formula; symmetry; system; theory; result
hafnium monoxide (HfO); P-62m; -3% uniaxial strain along [11-20], other dimensions held; HSE12s+SOC; computed direct band gap 0.475 eV
YLuN2; P-3m1; at 12 GPa; hybrid DFT (HSE06); "computed direct band gap 1.382 eV; median of the optical transition energies 4.739 eV"